- tetragonal dimolybdenum nitride (I41/amd, #141), randomly placed Si atoms on Mo sites, Mo-site fraction 5%, overall site fraction 3.1/100: PBEsol (remark: the perfect host distorts too; even the perfect host changes shape in PBEsol, so it may not keep this structure) RMS atomic displacement from lattice sites 0.14 Å, largest principal strain against the perfect crystal at equal volume (in any cell, uncertain by up to 2 points) 2.0 %
- tetragonal titanium trialuminide (I4/mmm, #139), randomly placed Ti atoms on Al sites, D0₂₂ structure, 3.1 defects per 100 lattice sites, i.e. 4% of the Al sublattice: PBEsol RMS atomic displacement from lattice sites 0.03 Å, largest principal strain against the perfect crystal at equal volume (in any cell, uncertain by up to 2 points) 0.5 %
- RhSi (Pnma), randomly placed Si atoms on Rh sites, 6.0 per 100 lattice sites, or 12% of the Rh sites: PBEsol (remark: a cell changed shape, which a film might not allow) RMS atomic displacement from lattice sites 0.17 Å, largest principal strain against the perfect crystal at equal volume (in any cell, uncertain by up to 2 points) 9.3 %
- tetragonal titanium aluminide (P4/mmm, #123), randomly placed Ti atoms on Al sites, Al-site fraction 24%, overall site fraction 11.8/100: PBEsol RMS atomic displacement from lattice sites 0.05 Å, largest principal strain against the perfect crystal at equal volume (in any cell, uncertain by up to 2 points) 2.6 %
- cubic scandium trialuminide (Pm-3m, #221), randomly placed interstitial O atoms, 2.9 for every 100 atomic sites of the perfect crystal: PBEsol RMS atomic displacement from lattice sites 0.06 Å, largest principal strain against the perfect crystal at equal volume (in any cell, uncertain by up to 2 points) 0.1 %, average CN (interstitial–Al) 3, average CN (interstitial–Sc) 1
- cubic rhodium (Fm-3m, #225), randomly placed interstitial C atoms, 5.8 for every 100 atomic sites of the perfect crystal: PBEsol RMS atomic displacement from lattice sites 0.07 Å, largest principal strain against the perfect crystal at equal volume (in any cell, uncertain by up to 2 points) 0.1 %, average CN (interstitial–Rh) 6
- cubic copper (Fm-3m, #225), randomly placed interstitial H atoms, 5.8 for every 100 atomic sites of the perfect crystal: PBEsol RMS atomic displacement from lattice sites 0.03 Å, largest principal strain against the perfect crystal at equal volume (in any cell, uncertain by up to 2 points) 0.6 %, average CN (interstitial–Cu) 6
- cubic hafnium nitride (Fm-3m, #225), randomly placed N vacancies, N-site fraction 6%, overall site fraction 2.9/100: PBEsol RMS atomic displacement from lattice sites 0.02 Å, largest principal strain against the perfect crystal at equal volume (in any cell, uncertain by up to 2 points) 0.2 %
- AuAl (P21/m), randomly placed Al vacancies, 6.0 per 100 lattice sites, or 12% of the Al sites: PBEsol (remark: the perfect host distorts too; a cell changed shape, which a film might not allow) RMS atomic displacement from lattice sites 0.17 Å, largest principal strain against the perfect crystal at equal volume (in any cell, uncertain by up to 2 points) 4.7 %
- Ni2Si (Pnma), randomly placed Ni vacancies, 3.1 per 100 lattice sites, or 5% of the Ni sites: PBEsol RMS atomic displacement from lattice sites 0.06 Å, largest principal strain against the perfect crystal at equal volume (in any cell, uncertain by up to 2 points) 0.5 %
- cubic tungsten (Im-3m, #229), randomly placed P atoms on W sites, 6.0 for every 100 atomic sites of the perfect crystal: PBEsol RMS atomic displacement from lattice sites 0.05 Å, largest principal strain against the perfect crystal at equal volume (in any cell, uncertain by up to 2 points) 0.2 %
- cubic IrAl (Pm-3m, #221), randomly placed Cu atoms on Al sites, Al-site fraction 12%, overall site fraction 6.1/100: PBEsol RMS atomic displacement from lattice sites 0.03 Å, largest principal strain against the perfect crystal at equal volume (in any cell, uncertain by up to 2 points) 0.1 %